Calculated properties

[r2SCAN on HSE06 geometries] cubic indium(III) oxide, substitutional Ca impurity at the In site, charge 0, spin 1/2, on the In site with 6 O at a mean 2.18 Å, about C1 symmetry, nucleus: In with 6 O at 2.13 to 2.20 Å, 2.16 Å from the atom with the most spin (remark: a lower, rearranged state exists; the isotropic part lacks core polarization): isotropic ¹¹⁵In hyperfine coupling a = -141 MHz, axial ¹¹⁵In hyperfine coupling b (A∥ = a + 2b) = -3.24 MHz
[HSE06] InGaZnO4 (P2/m), N on O's site, Ga and Zn ordered in rows, charge +1, spin 1, on the O site with 2 Ga and 2 Zn at a mean 1.99 Å, about Cs symmetry, nucleus: In with 6 O at 2.14 to 2.21 Å, 4.59 Å from the atom with the most spin, mean of 2 alike (remark: this charge is never the stable one; the isotropic part lacks core polarization): isotropic ¹¹⁵In hyperfine coupling a = -12.2 MHz, axial ¹¹⁵In hyperfine coupling b (A∥ = a + 2b) = 0.60 MHz